Calculated properties

F at the Ir(111)/α-quartz SiO2(0001) coincidence interface with O-terminated SiO2, 0.83 nm² of interface per solute atom, surface cell ratio 13:4, relative rotation 13.9°, residual SiO2 strain -0.4% / -0.4%; PBEsol (remark: the same calculation in r2SCAN missed its lab check; an idealized interface, with no sites tried inside the SiO2; the partner has distorted; a lower, rearranged form isn't counted; the fracture surfaces are metastable; the bare oxygen-rich face may have a lower form); Δ(2γ_int) per solute atom in the Rice-Wang model, solute on the Ir fracture surface (negative = embrittling): -0.39 eV
chlorine on the Co sublattice at the Σ11 (113)[1-10] symmetric tilt grain boundary in fluorite CoSi2, 2.13 solute atoms/nm²; LAK + Landauer transport (remark: the same calculation in r2SCAN missed its lab check on pure metals' clean boundaries; the solute changed the boundary's structure); increase in resistance-area product over the clean boundary: 1.16 fΩ m²; RA: 3.21 fΩ m²; mean electron reflection probability: 71.9 %; Landauer G/A: 0.2237 ×10¹⁵ S/m²